Simulation summary

We ran PET-MAD-S 1.6 (machine-learned potential) on Cs2AlBr5 (#123) and found that its second-order elastic constant C44 is 7.37 GPa, its Poisson's ratio (Voigt–Reuss–Hill average) is 0.244, its vL (polycrystal) is 2.333 km/s, its polycrystalline transverse sound velocity is 1.359 km/s and its Debye temperature from elastic constants is 132.3 K.
We ran MACE-MPA-0 (machine-learned potential) on Ni2HfGe2 (#139) and found that its second-order elastic constant C44 is 63.40 GPa, its Poisson's ratio (Voigt–Reuss–Hill average) is 0.357, its vL (polycrystal) is 4.774 km/s, its polycrystalline transverse sound velocity is 2.254 km/s and its Debye temperature from elastic constants is 308.2 K.
We ran PET-OMat-S+D3(BJ) (machine-learned potential) on KLi5Bi2 (P3m1) and found that its second-order elastic constant C44 is 7.93 GPa, its Poisson's ratio (Voigt–Reuss–Hill average) is 0.221, its vL (polycrystal) is 3.021 km/s, its polycrystalline transverse sound velocity is 1.808 km/s and its Debye temperature from elastic constants is 205.7 K.
We ran PBEsol on Mg6In2C (P4/mmm) and found that its second-order elastic constant C44 is 44.24 GPa, its Poisson's ratio (Voigt–Reuss–Hill average) is 0.208, its vL (polycrystal) is 5.299 km/s, its polycrystalline transverse sound velocity is 3.218 km/s and its Debye temperature from elastic constants is 391.9 K.
We ran PBEsol on Sr3BiBr3 (#221) and found that its second-order elastic constant C44 is 10.81 GPa, its Poisson's ratio (Voigt–Reuss–Hill average) is 0.246, its vL (polycrystal) is 3.318 km/s, its polycrystalline transverse sound velocity is 1.926 km/s and its Debye temperature from elastic constants is 190.2 K.
We ran PET-OMat-S (machine-learned potential) on In4P3Sb (#121) and found that its second-order elastic constant C44 is 37.63 GPa, its Poisson's ratio (Voigt–Reuss–Hill average) is 0.267, its Vickers hardness (empirical model) is 4.244 GPa, its vL (polycrystal) is 4.262 km/s, its polycrystalline transverse sound velocity is 2.403 km/s and its Debye temperature from elastic constants is 259.8 K.
We ran rigid-ion Morse (force field) on Ba4Zr3O10 (#139) and found that its second-order elastic constant C44 is 45.71 GPa, its Poisson's ratio (Voigt–Reuss–Hill average) is 0.278, its vL (polycrystal) is 6.273 km/s, its polycrystalline transverse sound velocity is 3.477 km/s and its Debye temperature from elastic constants is 460.4 K.
When Cd3Hg2Zn2Te7 (#160) is calculated with PBEsol, the second-order elastic constant C44 is 13.76 GPa, the Poisson's ratio (Voigt–Reuss–Hill average) is 0.338, the vL (polycrystal) is 3.154 km/s, the polycrystalline transverse sound velocity is 1.559 km/s and the Debye temperature from elastic constants is 163.4 K.
When Sr3ZrAl2O9 (#164) is calculated with MACE-MPA-0 (machine-learned potential), the second-order elastic constant C44 is 73.52 GPa, the Poisson's ratio (Voigt–Reuss–Hill average) is 0.305, the vL (polycrystal) is 7.002 km/s, the polycrystalline transverse sound velocity is 3.706 km/s and the Debye temperature from elastic constants is 532.9 K.
We ran PET-OMat-S (machine-learned potential) on TiPt2O6 (#162) and found that its second-order elastic constant C44 is 137.9 GPa, its Poisson's ratio (Voigt–Reuss–Hill average) is 0.288, its vL (polycrystal) is 6.053 km/s, its polycrystalline transverse sound velocity is 3.303 km/s and its Debye temperature from elastic constants is 495.2 K.
We ran SevenNet-l3i5 (machine-learned potential) on CdPb3Se3Te (R3m) and found that its second-order elastic constant C44 is 8.61 GPa, its Poisson's ratio (Voigt–Reuss–Hill average) is 0.365, its vL (polycrystal) is 2.057 km/s, its polycrystalline transverse sound velocity is 0.947 km/s and its Debye temperature from elastic constants is 96.97 K.
We ran MACE-MPA-0 (machine-learned potential) on Sr2LaRuO6 (R-3) (remark: not the ground state) and found that its second-order elastic constant C44 is 30.24 GPa, its highest zone-center phonon frequency of the computed cell is 690.6 1/cm, its Poisson's ratio (Voigt–Reuss–Hill average) is 0.361, its vL (polycrystal) is 5.373 km/s, its polycrystalline transverse sound velocity is 2.506 km/s and its Debye temperature from elastic constants is 339.7 K.